{"formula": "thermal atomic layer deposition of Rh on Rh(111) using [RhCl(CO)2]2, CH3CH2I and H2, pulsed in that order", "case": "doses: 10 Pa for 2 s then 100 Pa for 10 s then 100 Pa for 10 s, with 5 s purges", "xc": "a mean-field microkinetic model on rev-vdW-DF2 (worse than guessing on published processes)", "remark": "this model missed its lab check; the model has no sink for the precursor's carbon, so any that stays limits growth; no sign that the precursor is stable", "highest temperature of the ALD window (scanned from 50 to 400 °C) [°C]": 275}
{"formula": "thermal ALD growth of Mo on the (110) surface of molybdenum by successive exposures to bis(cyclopentadienyl)dihydridomolybdenum(IV), O2 and NH3", "case": "doses: 10 Pa for 2 s then 100 Pa for 10 s then 100 Pa for 10 s, with 5 s purges", "xc": "a mean-field microkinetic model on optB88-vdW//rev-vdW-DF2 (worse than guessing on published processes)", "remark": "this model missed its lab check; the model has no sink for the precursor's carbon, so any that stays limits growth; no sign that the precursor is stable; saturation is unsure, as dense layers rebuild the surface", "highest temperature of the ALD window (scanned from 50 to 400 °C) [°C]": 400}
{"formula": "CpNi(allyl)/Si2H6 thermal ALD process for NiSi2 on Si-terminated NiSi2(111)", "case": "doses: 10 Pa for 2 s then 100 Pa for 10 s, with 5 s purges", "xc": "a mean-field microkinetic model on r2SCAN+rVV10//rev-vdW-DF2 (worse than guessing on published processes)", "remark": "this model missed its lab check; growth from the precursor alone may be false; the model has no sink for the precursor's carbon, so any that stays limits growth; no sign that the precursor is stable; a dose's limit may be the assumed depth at some temperatures", "highest temperature of the ALD window (scanned from 50 to 400 °C) [°C]": 400}
{"formula": "Ru-on-Ru(0001) ALD (thermal, first reactant Ru(cod)(CO)3, second reactant N2O)", "case": "doses: 10 Pa for 2 s then 100 Pa for 10 s, with 5 s purges, cod: 1,5-cyclooctadiene", "xc": "a mean-field microkinetic model on optB88-vdW//rev-vdW-DF2 (worse than guessing on published processes)", "remark": "this model missed its lab check; the model has no sink for the precursor's carbon, so any that stays limits growth; no sign that the precursor is stable; near this end, the cycles swing, perhaps falsely, and their mean is taken", "highest temperature of the ALD window (scanned from 50 to 400 °C) [°C]": 400}
{"formula": "thermal ALD of RhSi on Si-terminated MnP-type RhSi(011) (axes b < a < c) from Rh(C2H4)2Cp, then SiH4, then H2", "case": "doses: 10 Pa for 2 s then 100 Pa for 10 s then 100 Pa for 10 s, with 5 s purges", "xc": "a mean-field microkinetic model on optB88-vdW//rev-vdW-DF2 (worse than guessing on published processes)", "remark": "this model missed its lab check; the model has no sink for the precursor's carbon, so any that stays limits growth; no sign that the precursor is stable", "highest temperature of the ALD window (scanned from 50 to 400 °C) [°C]": 400}
{"formula": "thermal ALD, film: TaSi2, starting surface: TaSi2(10-12), Si-terminated, pulse sequence: TaBr5, SiH4", "case": "doses: 10 Pa for 2 s then 100 Pa for 10 s, with 5 s purges", "xc": "a mean-field microkinetic model on optB88-vdW//rev-vdW-DF2 (worse than guessing on published processes)", "remark": "this model missed its lab check; some by-products' volatility is assumed; saturation is unsure, as dense layers rebuild the surface; a dose's limit may be the assumed depth at some temperatures", "highest temperature of the ALD window (scanned from 50 to 400 °C) [°C]": 375}
{"formula": "thermal ALD of Ir on Ir(111) from Ir(C2H4)2Cp, then O2, then H2", "case": "doses: 10 Pa for 2 s then 100 Pa for 10 s then 100 Pa for 10 s, with 5 s purges", "xc": "a mean-field microkinetic model on rev-vdW-DF2 (worse than guessing on published processes)", "remark": "this model missed its lab check; the model has no sink for the precursor's carbon, so any that stays limits growth; no sign that the precursor is stable; the precursor may go on decomposing, so the real window may end far lower; the film may be impure; near this end, the outcome rests on a by-product's vapour pressure, which is very unsure", "highest temperature of the ALD window (scanned from 50 to 400 °C) [°C]": 350}
{"formula": "PtCl2(CO)2–purge–SiH3N(CH3)2–purge sequence for thermal ALD of PtSi on the Si-terminated PtSi(011) substrate (lattice constants b < a < c)", "case": "doses: 10 Pa for 2 s then 100 Pa for 10 s, with 5 s purges", "xc": "a mean-field microkinetic model on optB88-vdW//rev-vdW-DF2 (worse than guessing on published processes)", "remark": "this model missed its lab check; growth from the precursor alone may be false; the model has no sink for the precursor's carbon, so any that stays limits growth; no sign that the precursor is stable; some by-products' volatility is assumed; saturation is unsure, as dense layers rebuild the surface; a dose's limit may be the assumed depth at some temperatures", "highest temperature of the ALD window (scanned from 50 to 400 °C) [°C]": 400}